monoclinic NaIn(PO4)F in C2/c | r2SCAN meta-GGA | nearest-neighbour bond length d(P–O): 1.54 Å | nearest-neighbour bond length d(In–F): 2.09 Å | nearest-neighbour bond length d(Na–F): 2.16 Å
tetragonal Ba2Rh3InSn4 in P-4m2 | r2SCAN meta-GGA | nearest-neighbour bond length d(Rh–Sn): 2.68 Å | nearest-neighbour bond length d(In–Sn): 2.85 Å | nearest-neighbour bond length d(Ba–Sn): 3.54 Å
monoclinic RbLiCrCl6 in C2 | r²SCAN+U+rVV10 | nearest-neighbour bond length d(Cr–Cl): 2.27 Å | nearest-neighbour bond length d(Li–Cl): 2.47 Å | nearest-neighbour bond length d(Rb–Cl): 3.22 Å
YMoN3 in P21/m | r2SCAN meta-GGA | nearest-neighbour bond length d(Mo–N): 1.82 Å | nearest-neighbour bond length d(Y–N): 2.35 Å
KNa4Cu3F12 in Im-3 | r2SCAN meta-GGA | nearest-neighbour bond length d(Cu–F): 1.84 Å | nearest-neighbour bond length d(Na–F): 2.24 Å | nearest-neighbour bond length d(K–F): 2.97 Å
MgMn6Nb4O18 in P3 | r²SCAN+U | nearest-neighbour bond length d(Mn–O): 1.84 Å | nearest-neighbour bond length d(Nb–O): 1.85 Å | nearest-neighbour bond length d(Mg–O): 2.01 Å
triclinic AgRe2O8 in P-1 | r²SCAN+rVV10 | nearest-neighbour bond length d(Re–O): 1.70 Å | nearest-neighbour bond length d(Ag–O): 2.11 Å
Sr2La3Sn4 in P21/c | r2SCAN meta-GGA | distance between nearest tin atoms: 3.03 Å | nearest-neighbour bond length d(La–Sn): 3.23 Å | nearest-neighbour bond length d(Sr–Sn): 3.50 Å
monoclinic La4RhPt in P21/m | r2SCAN meta-GGA | nearest-neighbour bond length d(La–Rh): 2.72 Å | nearest-neighbour bond length d(La–Pt): 2.91 Å
BaSrCa4 in P2/m | r2SCAN meta-GGA | distance between nearest calcium atoms: 3.90 Å | distance between nearest barium atoms: 3.97 Å | nearest-neighbour bond length d(Sr–Ca): 3.97 Å
monoclinic Hf2Rh2BiAs in Pm | r2SCAN meta-GGA | nearest-neighbour bond length d(Hf–Rh): 2.56 Å | nearest-neighbour bond length d(Rh–As): 2.60 Å | nearest-neighbour bond length d(Rh–Bi): 2.70 Å
rhombohedral Sr2Au6Ga3 in R-3c | r2SCAN meta-GGA | nearest-neighbour bond length d(Au–Ga): 2.60 Å | nearest-neighbour bond length d(Sr–Au): 3.26 Å
triclinic C14H30N2O14 in P-1 | r²SCAN+rVV10 | nearest-neighbour bond length d(H–O): 0.97 Å | nearest-neighbour bond length d(H–N): 1.04 Å | nearest-neighbour bond length d(C–H): 1.08 Å | nearest-neighbour bond length d(C–O): 1.23 Å
Fr2HBr in R-3m | r²SCAN+rVV10 | nearest-neighbour bond length d(Fr–H): 3.28 Å | nearest-neighbour bond length d(Fr–Br): 3.64 Å
trigonal La4S2Br3 in P-3m1 | r²SCAN+rVV10 | nearest-neighbour bond length d(La–S): 2.87 Å | nearest-neighbour bond length d(La–Br): 3.07 Å
orthorhombic La5AuSn2 in Pbam | r2SCAN meta-GGA | nearest-neighbour bond length d(La–Au): 3.02 Å | nearest-neighbour bond length d(La–Sn): 3.35 Å
Cs4LiNp3O12 in I4/mmm | r²SCAN+U | nearest-neighbour bond length d(Np–O): 1.86 Å | nearest-neighbour bond length d(Li–O): 2.52 Å | nearest-neighbour bond length d(Cs–O): 3.11 Å
orthorhombic ordered BaSn0.5Ge0.5 in Amm2 | r2SCAN meta-GGA | nearest-neighbour bond length d(Sn–Ge): 2.82 Å | nearest-neighbour bond length d(Ba–Ge): 3.55 Å | nearest-neighbour bond length d(Ba–Sn): 3.58 Å
rhombohedral RbLi2ScCl6 in R-3 | r²SCAN+rVV10 | nearest-neighbour bond length d(Sc–Cl): 2.49 Å | nearest-neighbour bond length d(Li–Cl): 2.51 Å | nearest-neighbour bond length d(Rb–Cl): 3.26 Å
tetragonal YHfRu2 in P4/mmm | r2SCAN meta-GGA | nearest-neighbour bond length d(Hf–Ru): 2.86 Å | nearest-neighbour bond length d(Y–Ru): 2.86 Å
tetragonal FeCrN2 in I-42d | r2SCAN meta-GGA | nearest-neighbour bond length d(Cr–N): 1.86 Å | nearest-neighbour bond length d(Fe–N): 1.97 Å
orthorhombic ErNiGe2 in Immm | r2SCAN meta-GGA | nearest-neighbour bond length d(Ni–Ge): 2.33 Å | nearest-neighbour bond length d(Er–Ge): 2.87 Å | nearest-neighbour bond length d(Er–Ni): 3.07 Å
orthorhombic Mg2CuGa3 in Pmm2 | r2SCAN meta-GGA | nearest-neighbour bond length d(Cu–Ga): 2.41 Å | distance between nearest gallium atoms: 2.51 Å | nearest-neighbour bond length d(Mg–Ga): 2.82 Å | nearest-neighbour bond length d(Mg–Cu): 2.83 Å
orthorhombic ZrVW in Imma | r2SCAN meta-GGA | nearest-neighbour bond length d(V–W): 2.64 Å | distance between nearest tungsten atoms: 2.64 Å | nearest-neighbour bond length d(Zr–W): 3.09 Å